First-principles data

ωB97M-V//r²SCAN+rVV10 run on amorphous InGaZnO₄ with an unpassivated surface, etch step HF(g) → F (on 1 Zn) + H (on 1 O) (HF splitting its H-F bond, starting over Zn and O), periodic surface cell, 1.16 nm² in area (remark: not checked against measurements; one patch of a glass that a learned potential made) finished: adsorption energy before reaction (negative if bound) = -0.54 eV, reaction energy (from the separated reactants to the product) = -1.70 eV, energy of the same dissociation (from the separated reactants to its lowest product found, which may be bonded otherwise than in the equation) = -1.81 eV
LAK run on hcp Ca in P6₃/mmc, r2SCAN lattice parameters and atomic positions finished: product ρλ of resistivity and mean free path (constant mean free path, along a) = 16.6 ×10⁻¹⁶ Ω m², product ρλ of resistivity and mean free path (constant mean free path, along c) = 14.1 ×10⁻¹⁶ Ω m², product ρλ of resistivity and mean free path (constant mean free path, from the conductivity's mean over directions) = 15.7 ×10⁻¹⁶ Ω m²
LC-ωPBE-D3(BJ)/SMD//B3LYP-D4 run on breaking of the Ge-O bond in a cluster model of GeO₂, GeCl₂(OH)-OGeH₃, on reaction with HCl in the aqueous phase, associative reaction path, 1 M etchant as a preformed complex, 3 added explicit waters (remark: this method missed its lab check) finished: Gibbs energy of the reactant complex relative to the separated reactants (25 °C) = 12.4 kJ/mol, Gibbs energy of the first transition state relative to the separated reactants (Ge-Cl forms, 25 °C) = 34.5 kJ/mol, Gibbs energy of the first intermediate relative to the separated reactants (adduct, 25 °C) = 31.5 kJ/mol, Gibbs energy of the second intermediate relative to the separated reactants (adduct, 25 °C) = 29.7 kJ/mol, Gibbs energy of the third transition state relative to the separated reactants (Ge-O breaks, 25 °C) = 44.1 kJ/mol, Gibbs energy of the product complex relative to the separated reactants (25 °C) = 24.2 kJ/mol
transition-state theory on optB88-vdW//r²SCAN+rVV10 run on bare Cu(111), reaction Ru(EtCp)2 → Ru(EtCp)* + EtCp* (Ru(EtCp)2 = bis(ethylcyclopentadienyl)ruthenium) at a full inhibitor layer of butanethiol (bound by BuSH → C4H9S* + ½ H2; 6.1 per nm²), 1.48 nm² cell, gas at 10 Pa (remark: not checked against measurements; a surface atom is drawn up, over an unknown barrier; from a constrained structure, not a true saddle; its electronic state is in doubt; the final products' energy is unknown; with estimated vibrations) finished: log10 of the net rate per site in s⁻¹, ignoring competing reactions (150 °C) = -44.1, log10 of the net rate per site in s⁻¹, ignoring competing reactions (250 °C) = -35.8, log10 of the net rate per site in s⁻¹, ignoring competing reactions (350 °C) = -30.1
r2SCAN meta-GGA run on quartz (SiO₂) in P3₂21, C(Si)-P(Si) complex, charge +1, C1 symmetry, local vibrational mode: the 2nd highest of 4 (remark: its lab check passed, but had no case like this) finished: isotope shift of the harmonic wavenumber (¹³C in place of ¹²C at the defect's C) = -38.5 cm-1
r²SCAN+rVV10 run on a-C:H with a hydrogen content of 36 at.% (simulation cell C₉₆H₅₄), one CO molecule, static geometry at the minimum-energy site of one simulation cell, centre 2.08 Å from the closest atom of the guest-free glass, closest contact C···H = 2.25 Å (remark: the glass is a bond-switching model; for the intact gas, which may also react with the glass) finished: Bader charge of the molecule = -0.11 e, bond length in the molecule = 1.146 Å, largest displacement of an atom of the glass = 0.27 Å, strain energy of the glass = 0.08 eV
ωB97M-V/C-PCM//B3LYP-D4 run on Ge–Si bond cleavage in Ge(SiH₃)(OH)₂-SiH₃ (a cluster model of SiGe) by HF₂⁻ in aqueous solution, 2 additional explicit water molecules, 1 M etchant, associative pathway, not the lowest path found (remark: this method missed its lab check; ωB97M-V's barriers for Ge and SiGe are far above those from measured etch rates) finished: Gibbs energy barrier at 25 °C (largest rise from the reactants or any minimum reached first) = 133.2 kJ/mol
LAK run on Sr₂Nb₅O₉ in P4/mmm, r2SCAN lattice parameters and atomic positions finished: product ρλ of resistivity and mean free path (constant mean free path, along a) = 21.8 ×10⁻¹⁶ Ω m², product ρλ of resistivity and mean free path (constant mean free path, along c) = 174 ×10⁻¹⁶ Ω m², product ρλ of resistivity and mean free path (constant mean free path, from the conductivity's mean over directions) = 30.8 ×10⁻¹⁶ Ω m²
DD-r²SCAN run on GaN, Li(Ga), total spin moment of 2 μB in the 0 charge state and 1 μB in the -1 charge state (remark: such values missed their lab check) finished: vertical emission energy if radiative (electron capture at charge 0) = 2.07 eV, vertical photoionization energy (hole release from charge 0) = 1.62 eV
scalar-relativistic ωB97M-V run on free pair of neutral copper and zirconium atoms, lowest electronic state found, relative to the separated-atom limit (remark: not checked against measurements) finished: interaction energy (0.6 Å apart) = 1021.5 eV, interaction energy (0.7 Å apart) = 552.7 eV, interaction energy (0.8 Å apart) = 313.3 eV, interaction energy (0.9 Å apart) = 186.5 eV, interaction energy (1 Å apart) = 114.8 eV, interaction energy (1.1 Å apart) = 71.72 eV
HSE06 hybrid DFT run on tetragonal BaTiO₃, La(Ti) (remark: the perfect host is probably unstable at 0 K; less sure for a partly filled d or f shell; the host's gap is unsure; not checked against measurements) finished: transition level above valence band (0/-1) = 0.35 eV, transition level below conduction band (0/-1) = 3.02 eV
HSE06 hybrid DFT run on V_O + F near the interface of a-HfO₂ on a-In₃GaZn₂O₈, 1.2 Å into the a-In₃GaZn₂O₈ from interface 1 (remark: one site in one model; not checked against measurements) finished: binding energy (positive if bound) relative to a free F atom (charge +1 before and after) = 5.46 eV